First-principles data

ZrGa3(114) slab (I4/mmm, tetragonal); DFT (r2SCAN); vacuum work function: 4.21 eV
YCuS2 (Pnma, orthorhombic); hybrid DFT (HSE06); calculated electronic band gap: 2.66 eV
Al2TeO6 (Pbcn, orthorhombic); DFT (r2SCAN); formation energy: -2.35 eV atom⁻¹
Li7CuHf4O12 (P2, monoclinic); DFT (r2SCAN); magnetic moment per atom: 0.00 μB/atom
MgZnGa2S5 (P3m1, trigonal); hybrid DFT (HSE06); calculated electronic band gap: 0.36 eV
Cd3TeSeS (P63mc, hexagonal); r2SCAN+rVV10; magnetic moment per atom: 0.00 μB/atom
LaNb3O9(100) slab (Pmma, orthorhombic); DFT-PBEsol (remark: may be polar); surface energy γ: 2.34 J m-2
Rh2ZnGa(111) slab (Fm-3m, cubic); DFT (r2SCAN); surface energy γ: 2.21 J m-2
FeHf2N4 (Cmcm, orthorhombic); DFT (r2SCAN); formation energy: -1.16 eV atom⁻¹
CdAlSbSe (R3m, rhombohedral); QSGW with the vertex; bandgap Eg (QSGW + vertex): 1.69 eV; vertex-corrected QSGW direct band gap: 1.69 eV
Bi2MgO6 (magnesium bismuthate) (P-31m, trigonal), (0001) slab; DFT (r2SCAN); IP: 8.54 eV
NaBiTeS (P21/m, monoclinic), neutral Te vacancy defect (Vac_Te); r2SCAN+rVV10; change in net spin moment caused by a single vacancy: 0.00 μB
ScTiCo2Si2(201) slab (P21/m, monoclinic); DFT (r2SCAN); surface energy γ: 2.03 J m-2
In3AlS6 (I41/amd), Mg on In's site; r2SCAN, against HSE06's band edges; acceptor CTL w.r.t. VBM: 0.86 eV; deepest defect level measured from the nearest band edge: 0.86 eV
KCu2PS4 (Pmn21, orthorhombic); DFT (r2SCAN); B0: 21 GPa
Ga4Si9P10Te3 (Pm-3, cubic); r2SCAN+rVV10; crystallographic density Dx: 4.05 g cm⁻³; formation energy ΔEcp relative to the most competing phases: 71 meV atom⁻¹; crystal binding energy relative to isolated atoms: 3.97 eV atom⁻¹
TcSi15N31F (R3); DFT (r2SCAN); crystallographic density Dx: 4.47 g cm⁻³; formation energy ΔEcp relative to the most competing phases: 472 meV atom⁻¹; crystal binding energy relative to isolated atoms: 5.25 eV atom⁻¹
CuNbWO6 (P-421m, tetragonal); DFT (r2SCAN); volume: 11.7 A^3/atom
TlBa4InTa2O12 (P4/m, tetragonal); DFT (r2SCAN); magnetic moment per atom: 0.00 μB/atom
Zn17Ti15N32 (P1, triclinic); DFT (r2SCAN); B0: 167 GPa
NaPt2Al (P4/mmm, tetragonal); r2SCAN+rVV10; volume: 15.9 A^3/atom
VMo2B4 (Immm); DFT (r2SCAN); elastic shear modulus: 217 GPa; Young's modulus of elasticity: 528 GPa
Ni6AuGe(112) slab (P4/mmm, tetragonal), slab: large; RPBE; E_ads(H) from RPBE: -0.53 eV; E_ads(Cl) from RPBE: -0.94 eV; RPBE adsorption energy difference E_ads(H) − E_ads(Cl): 0.41 eV
Bi3CuO6 (P2/m, monoclinic); r2SCANh; volume: 14.5 A^3/atom